With r2SCAN, we obtain for a two-dimensional structure of BiSScTe2 (biaxial in-plane strain ε = +2%) (remark: doubtful) an ionization energy of 6.39 eV. With PW91, we obtain for a sheet of MoW3S2Se6 (-1% biaxial strain in its plane) (remark: doubtful) an ionization energy of 5.44 eV.